First-principles data

Sn substituting for one Al atom at a depth of 4.4 Å in Al/Ir-terminated IrAl(110) by r2SCAN+rVV10 on rescaled rev-vdW-DF2 geometries (remark: the same calculation in rev-vdW-DF2 missed its lab check on pure metals) → substitutional defect formation energy with chemical potentials from solid α-Sn and solid Al 3.04 eV